Calculated properties

We ran RPBE on rescaled r2SCAN geometries on a free-standing 0.68 nm thick (112) film of NbAs (space group I41md) (6 atomic layers, unlike faces with the top one Nb-terminated, with 3.2 H atoms/nm² adsorbed in an ordered layer on the top face) (remark: not checked against measurements) and found that its adsorption energy per H atom relative to ½ H2 (negative = bound, no ZPE) is -0.74 eV.
When a free-standing 1.75 nm thick (100) film of CoSi (space group P213) (32 atomic layers, both faces Co/Si-terminated and cut 0.87 Å above the next Co/Si layer, with 5.2 H atoms/nm² adsorbed in an ordered layer on the top face) is calculated with RPBE on rescaled r2SCAN geometries (remark: not checked against measurements), the adsorption energy per H atom relative to ½ H2 (negative = bound, no ZPE) is -0.08 eV.